Simulation summary

r2SCAN with spin–orbit coupling gives orthorhombic Ca<sub>3</sub>BiSb (space group Pmmn, no. 59) a magnitude of the valence-band spin splitting of 0.00 meV, a linear-in-k valence-band spin-splitting parameter of 0.00 eV Å, an energy separation of the spin-split conduction bands of 0.00 meV and a CB spin-splitting coefficient α of 0.00 eV Å. r2SCAN gives monoclinic Y<sub>3</sub>PdGe<sub>3</sub> (space group C2/m, no. 12) a number of electrons in occupied 4d states per Y atom of 2.1, an E<sub>F</sub>-referenced center of mass of the occupied Y 4d partial DOS of -2.22 eV, a number of electrons in occupied 4d states per Pd atom of 9.3, an E<sub>F</sub>-referenced center of mass of the occupied Pd 4d partial DOS of -3.54 eV, a number of electrons in occupied 4s states per Ge atom of 1.3 and an E<sub>F</sub>-referenced center of mass of the occupied Ge 4s partial DOS of -8.81 eV. r2SCAN gives tetragonal Ag<sub>5</sub>OF<sub>4</sub> (space group I4/m, no. 87) an average volume per atom of 14.2 Å3/atom. r2SCAN gives cubic SrMn<sub>4</sub>Sb<sub>12</sub> (space group Im-3, no. 204) a d ln M/d ln V of 1.00 and a hydrostatic bulk modulus of 42.9 GPa. r2SCAN gives tetragonal Ba<sub>2</sub>Ca<sub>2</sub>OSe<sub>2</sub>F<sub>2</sub> (space group I4/mmm, no. 139) a mean atoms-in-molecules (AIM) basin volume for Ba of 25.5 Å3, a mean atoms-in-molecules (AIM) basin volume for Ca of 12.8 Å3, a mean atoms-in-molecules (AIM) basin volume for O of 17.5 Å3, a mean atoms-in-molecules (AIM) basin volume for Se of 38.2 Å3 and a mean atoms-in-molecules (AIM) basin volume for F of 15.0 Å3. r2SCAN gives NaOsTeO6 (space group P312) an average volume per atom of 13.2 Å3/atom. r2SCAN gives SrZn2O3 (space group Immm) a band gap pressure coefficient of 19.0 meV/GPa, a theoretical volumetric deformation potential of the energy gap of -2.51 eV, a theoretical volume deformation potential of the minimum direct band gap of -3.79 eV and a hydrostatic bulk modulus of 132 GPa. r2SCAN+rVV10 gives tetragonal Fr<sub>2</sub>PdH<sub>4</sub> (space group P4<sub>2</sub>/mnm, no. 136) an ab-plane hole mass of 12 m_0 and an effective mass of holes in the c direction of 5.2 m_0.